Computed values

a-SiO2 (4.1 OH/nm²), etch step (*O)SiF3 + HF(g) + iPrOH(g) → *OH + CH3(CH(CH3)(OH))(g) + SiF4(g) (HF breaking the last Si-O back bond, with iPrOH as the proton's relay; once the site has reacted with 2 HF), Si site with initial Si-F bond lengths of 1.56, 1.57 and 1.57 Å and Si-O of 1.60 Å, cleavage of the 1.60 Å bond, 1.45 nm² surface cell | HSE06-D3(BJ)//r2SCAN+rVV10 with a ωB97M-V cluster correction (remark: r2SCAN+rVV10 missed its lab check on barriers; one patch of a glass that a learned potential made; one site of one small amorphous model; the products lie above the transition state; the saddle covers only part of the step; the surface is metastable, as it has a lower form) | ΔE‡ relative to the adsorbed reactants 0.32 eV | ΔE‡ measured from the separated reactants -0.95 eV | effective barrier (largest energy rise from an earlier to a later state along the pathway, including desorption) 1.11 eV